Calculated properties

Within HSE06 hybrid DFT, an O interstitial in 3C-SiC (F-43m, No. 216) is found to have a minimum O–C interatomic distance in charge state 0 of 1.40 Å.